amorphous InGaZnO4 of low density (4.75 g/cm³), O atom (neighbours Ga at 1.84 Å (which has 4 O), Ga at 1.89 Å (4 O), Ga at 1.92 Å (4 O)), defect-free, quenched sample 7, 1 eV broadening, energy scale calibrated to ZnO's measured peak
functional: r2SCAN with half a core hole
remark: not checked against measurements; a learned potential made the glass
peak cross-section of the O K-edge absorption (the only peak): 1.46 Mb

amorphous InGaO_x (In/Ga = 1/5), O atom (neighbours Ga at 1.96 Å (which has 4 O), Ga at 1.97 Å (4 O), In at 2.18 Å (5 O), In at 2.38 Å (6 O); 2.25 Å from the defect) at an O vacancy (charge +2; the missing O was bonded to 1 In and 2 Ga; nearest metals Ga at 2.1 Å, In at 2.3 Å, Ga at 3.1 Å, Ga at 3.5 Å and In at 3.6 Å), convolved with a 1 eV broadening function, energies calibrated on the observed peak of ZnO
functional: r2SCAN with a full core hole
remark: not checked against measurements; a learned potential made the glass
peak cross-section of the O K-edge absorption (1st of 3 peaks): 2.08 Mb
peak cross-section of the O K-edge absorption (2nd of 3 peaks): 0.72 Mb
peak cross-section of the O K-edge absorption (3rd of 3 peaks): 0.54 Mb

amorphous oxide with a metal composition of In:Ga:Zn = 5:1:3, O atom (neighbours Zn at 1.97 Å (which has 5 O), In at 2.12 Å (5 O), In at 2.14 Å (5 O), Zn at 2.27 Å (5 O)), no defects, quench #6, broadening = 1 eV, energy calibrated to expt. ZnO peak
functional: r2SCAN with a full core hole
remark: not checked against measurements; a learned potential made the glass
peak cross-section of the O K-edge absorption (1st of 3 peaks): 0.88 Mb
peak cross-section of the O K-edge absorption (2nd of 3 peaks): 0.67 Mb
peak cross-section of the O K-edge absorption (3rd of 3 peaks): 0.81 Mb

amorphous InZnO_x (In/Zn = 1/2), O atom (neighbours Zn at 1.96 Å (which has 4 O), Zn at 2.00 Å (4 O), Zn at 2.04 Å (4 O), In at 2.30 Å (6 O)), no defects, quench #2, broadening = 1 eV, energy calibrated to expt. ZnO peak
functional: r2SCAN with half a core hole
remark: not checked against measurements; a learned potential made the glass
peak cross-section of the O K-edge absorption (1st of 3 peaks): 1.07 Mb
peak cross-section of the O K-edge absorption (2nd of 3 peaks): 1.34 Mb
peak cross-section of the O K-edge absorption (3rd of 3 peaks): 0.46 Mb